DFT results

r2SCAN+rVV10 run on DyTlP2Se6 in P21 finished: zz component of the Tl electric-field-gradient tensor in its principal axis system = 4.90 ×10²¹ V/m², electric field gradient asymmetry η at the thallium nucleus = 0.20